Computed values

PBEsol+D3(BJ) predicts that monoclinic Ga₄Al₂P₃As₃ in Pm, monoclinic (uniaxial [100] strain of +2.4%) has a calculated minimum direct energy gap of 1.185 eV.
rev-vdW-DF2 gives trigonal AlPGeS in P3m1, trigonal a bulk elastic modulus of 36 GPa.
PBEsol predicts that tetragonal UAu₂Si₂ in P4/nmm, tetragonal (remark: not the ground state) has a formation energy of -0.18 eV/atom.
r²SCAN predicts that BaCaSeTe in P21/m (Pm order with 50% unlike pairs) has an energy relative to the R3m ordering of -1.411 meV per atom.
PBEsol gives monoclinic TaNbO₅ in Pm, monoclinic (+0.8% (001) biaxial strain) (remark: doubtful) an electron effective mass of 0.44 mₑ.
PBEsol gives orthorhombic HgGeTe in Pmn2₁, orthorhombic a mean atomic volume of 28.4 Å^3/atom.
WC predicts that tetragonal cadmium selenide (CdSe) in P4₂/mnm, tetragonal has a calculated energy band gap of 0.61 eV. In experiments on CdSe (phase not stated), the band gap is 1.7 eV (n-type electrode).
SG4 predicts that cubic tin ditelluride (SnTe₂) in Pa3̄, cubic has a mean atomic volume of 34.1 Å^3/atom.